Simulation summary

| Crystal | Symmetry | System | Theory | Remark | Magnetic moment [μB/atom] |
|---|---|---|---|---|---|
| trigonal CuAgCo | P3m1, #156 | (112̄0) surface plane, 4.0 Å thin film | PBEsol | not the ground state | 0.6 |
| CoAl | R-3m | (10-10) surface, 6.2 Å film | PBEsol | - | 0.3 |
| Li2CuMoWO8 | P1 | - | PBE | - | 0.1 |
| orthorhombic CoFe₃ | Cmmm, #65 | (010) surface plane, 8.1 Å thin film | PBEsol | - | 2.4 |